| Formula | System | Theory | Remark | Log10 of the uptake rate on W(110) over that on Si3N4 (150 °C) | Log10 of the uptake rate on W(110) over that on Si3N4 (350 °C) |
|---|---|---|---|---|---|
| bare W(110) against amorphous Si3N4 having 4.3 NH2 and 4.3 NH sites per nm² | initial uptake of triisobutylaluminium with no inhibitor, gas-phase precursor at a pressure of 10 Pa | transition-state theory on r2SCAN+rVV10 (no better than guessing on published processes) | this method missed its lab check on sticking probabilities; first steps on ideal surfaces, not a film's selectivity; one patch of a glass that a learned potential made; the slab has a lower form; this approach missed its lab check on selectivity; uptake on Si3N4 is rough; uptake on W(110) may be too high | 0.0 | 2.6 |